[r2SCAN+rVV10] rearranged OH-terminated amorphous SiO2 after adsorption of 2.8 HCl/nm², 1.45 nm^2 surface supercell (remark: a rebuilt layer, which a real surface needn't reach; from a provisional projection; one patch of a glass that a learned potential made): initial mean ICOHP of intact Si–O backbonds, surface Si later bonded to 1 added Cl = -8.75 eV, post-modification mean ICOHP of surviving back bonds to O at surface Si bonded to 1 added Cl = -8.74 eV